Computed values

Q: What does r2SCAN+rVV10 give for SrTm2Se4 [Pnma]?
A: The shear modulus G is 33 GPa and the modulus of elasticity in tension is 83 GPa.

Q: What does DFT (r2SCAN) give for GdSiBO$_5$ [P2$_1$/c] (remark: the magnetic order is undecided)?
A: The maximum on-site magnetic moment is 6.87 μ_B, the net magnetization is 0.00 T and the energy of the lowest non-ferromagnetic order relative to the ferromagnetic state is -1 meV per magnetic atom.

Q: What does r2SCAN+rVV10 give for In4Al5Sb9 [I-4m2]?
A: The bulk elastic modulus is 52 GPa.

Q: What does r2SCAN+rVV10 give for the PbHg$_5$Cd$_{12}$Se$_6$S$_{12}$(010) surface [Cm]?
A: The γ$_{surf}$ is 0.36 J/m².

Q: What does B3LYP give for Bi$_2$Si$_2$O$_7$ [P$\bar{1}$] (no spin)?
A: The theoretical E$_g$ (direct) is 5.18 eV and the D$_{calc}$ is 6.17 g/cm3.

Q: What does r2SCAN+rVV10 give for In$_2$AlAs$_3$ [Cmc2$_1$]?
A: The bulk elastic modulus is 65 GPa.

Q: What does r2SCANh give for K8Ta7MoO23N [P4mm]?
A: The atomic volume is 12.7 Å^3/atom.

Task: estimate the r2SCAN+rVV10 result for K9HC13O(OH)8 [P-1].
Answer: shear modulus G 20 GPa and modulus of elasticity in tension 50 GPa

Task: estimate the r2SCAN+U result for UTaO5 [Pbcm].
Answer: theoretical band-gap energy 1.87 eV

Q: What does DFT (r2SCAN) give for gamma-Si$_3$N$_4$ (remark: no self-trapped carrier was found)?
A: The self-trapping energy for holes is 0.00 eV.

Task: estimate the DFT (r2SCAN) result for the Hf$_4$ZnC$_3$Br(001) surface [P2$_1$/m].
Answer: γ$_{surf}$ 0.76 J/m²

Task: estimate the r2SCAN+rVV10 result for CsBS6 [Pmn21].
Answer: E$_f$ -0.47 eV/atom

Q: What does evGW0 from r2SCAN give for Sn$_2$GeO$_6$ [P4$_2$/mnm]?
A: The lowest direct quasiparticle bandgap at the evGW₀ level is 3.75 eV.

Q: What does DFT (r2SCAN) give for the Lu$_2$ReRu$_3$(10$\bar{1}$2) surface [P6$_3$/mmc]?
A: The γ$_{surf}$ is 2.19 J/m².

Q: What does band alignment in G0W0 (on r2SCAN's bands) give for the V$_2$O$_5$·3H$_2$O(001) surface [P1]?
A: The G0W0 ionization potential is 10.60 eV and the electron affinity from one-shot GW is 7.30 eV.

Task: estimate the DFT (r2SCAN) result for Cu$_{15}$O$_8$ [R$\bar{3}$m].
Answer: shear modulus G 5 GPa and modulus of elasticity in tension 16 GPa